Calculated properties

Task: estimate the r2SCAN meta-GGA result for hexagonal Ir3Nb (P63/mmc).
Answer: elastic constant C33 679.5 GPa, elastic constant C44 173.1 GPa, Poisson's ratio (Hill average) 0.252, longitudinal speed of sound in a polycrystal 5.684 km/s, transverse speed of sound in a polycrystal 3.272 km/s and elastic Debye temperature 440.3 K

Q: What does r2SCAN meta-GGA give for tetragonal Cu2Ti3W (P4/mmm)?
A: The elastic constant C33 is 171.1 GPa, the elastic constant C44 is 66.67 GPa, the Poisson's ratio (Hill average) is 0.360, the longitudinal speed of sound in a polycrystal is 5.047 km/s, the transverse speed of sound in a polycrystal is 2.363 km/s and the elastic Debye temperature is 321.5 K.

Q: What does DFT (PBEsol) give for tetragonal CdMgSe2 (P4/mmm)?
A: The elastic constant C33 is 126.0 GPa, the elastic constant C44 is 32.93 GPa, the Poisson's ratio (Hill average) is 0.276, the longitudinal speed of sound in a polycrystal is 4.551 km/s, the transverse speed of sound in a polycrystal is 2.530 km/s and the elastic Debye temperature is 301.9 K.

Q: What does HSE06 hybrid DFT give for rhombohedral Al6N5P (R3)?
A: The elastic constant C33 is 326.1 GPa, the elastic constant C44 is 91.65 GPa, the Poisson's ratio (Hill average) is 0.256, the Vickers hardness (empirical estimate) is 15.64 GPa, the longitudinal speed of sound in a polycrystal is 10.07 km/s and the transverse speed of sound in a polycrystal is 5.771 km/s.

Task: estimate the r2SCAN meta-GGA result for tetragonal CdO3Sr2 (I4/mmm).
Answer: elastic constant C33 195.9 GPa, elastic constant C44 52.86 GPa, Poisson's ratio (Hill average) 0.262, longitudinal speed of sound in a polycrystal 5.507 km/s, transverse speed of sound in a polycrystal 3.129 km/s and elastic Debye temperature 411.7 K

Q: What does HISS give for BaCaO2 (P4/mmm)?
A: The elastic constant C33 is 170.6 GPa, the elastic constant C44 is 51.14 GPa, the Poisson's ratio (Hill average) is 0.265, the longitudinal speed of sound in a polycrystal is 5.779 km/s, the transverse speed of sound in a polycrystal is 3.266 km/s and the elastic Debye temperature is 413.9 K.

Q: What does DFT (PBEsol) give for rhombohedral CdCl6Pb (R-3)?
A: The elastic constant C33 is 47.66 GPa, the elastic constant C44 is 16.59 GPa, the Poisson's ratio (Hill average) is 0.269, the longitudinal speed of sound in a polycrystal is 3.021 km/s, the transverse speed of sound in a polycrystal is 1.697 km/s and the elastic Debye temperature is 191.4 K.

Q: What does DFT (PBEsol) give for tetragonal Au3Hf5 (P4/mmm)?
A: The elastic constant C33 is 159.6 GPa, the elastic constant C44 is 71.10 GPa, the Poisson's ratio (Hill average) is 0.382, the longitudinal speed of sound in a polycrystal is 3.550 km/s, the transverse speed of sound in a polycrystal is 1.552 km/s and the elastic Debye temperature is 193.6 K.

Q: What does HSE06 hybrid DFT give for Zr3Zn4Si2 (P-62m)?
A: The elastic constant C33 is 179.1 GPa, the elastic constant C44 is 103.1 GPa, the Poisson's ratio (Hill average) is 0.332, the longitudinal speed of sound in a polycrystal is 5.299 km/s, the transverse speed of sound in a polycrystal is 2.656 km/s and the elastic Debye temperature is 347.6 K.

Task: estimate the HSE06 hybrid DFT result for tetragonal Cu4Si (I4/m).
Answer: elastic constant C33 167.5 GPa, elastic constant C44 71.88 GPa, Poisson's ratio (Hill average) 0.350, longitudinal speed of sound in a polycrystal 5.043 km/s, transverse speed of sound in a polycrystal 2.422 km/s and elastic Debye temperature 354.3 K

Q: What does DFT (PBEsol) give for 9R-BaO3Si?
A: The elastic constant C33 is 408.3 GPa, the elastic constant C44 is 73.01 GPa, the Poisson's ratio (Hill average) is 0.239, the longitudinal speed of sound in a polycrystal is 6.677 km/s, the transverse speed of sound in a polycrystal is 3.912 km/s and the elastic Debye temperature is 569.3 K.

Task: estimate the DFT (PBEsol) result for tetragonal AgLiO4W (I-4).
Answer: elastic constant C33 62.93 GPa, elastic constant C44 13.29 GPa, Poisson's ratio (Hill average) 0.384, longitudinal speed of sound in a polycrystal 3.069 km/s, transverse speed of sound in a polycrystal 1.333 km/s and elastic Debye temperature 179.5 K

Task: estimate the r2SCAN+D3(BJ) result for trigonal SSeTe2W2 (P3m1).
Answer: elastic constant C33 52.08 GPa, elastic constant C44 17.43 GPa and Poisson's ratio (Hill average) 0.197

Task: estimate the r2SCAN meta-GGA result for Lu5Ru4In (P4/mmm) (on the lattice of Sc5Ru4In).
Answer: elastic constant C33 222.2 GPa, elastic constant C44 75.21 GPa, Poisson's ratio (Hill average) 0.325, longitudinal speed of sound in a polycrystal 4.492 km/s, transverse speed of sound in a polycrystal 2.286 km/s and elastic Debye temperature 293.6 K

Q: What does HSE06 hybrid DFT give for tetragonal InRu4Sc5 (P4/mmm)?
A: The elastic constant C33 is 169.5 GPa, the elastic constant C44 is 51.96 GPa, the Poisson's ratio (Hill average) is 0.292, the longitudinal speed of sound in a polycrystal is 5.349 km/s, the transverse speed of sound in a polycrystal is 2.897 km/s and the elastic Debye temperature is 370.7 K.

Q: What does DFT (PBEsol) give for Ba4Mg3Cd (P4/mmm)?
A: The elastic constant C33 is 24.92 GPa, the elastic constant C44 is 19.34 GPa, the Poisson's ratio (Hill average) is 0.260, the longitudinal speed of sound in a polycrystal is 2.909 km/s, the transverse speed of sound in a polycrystal is 1.657 km/s and the elastic Debye temperature is 162.7 K.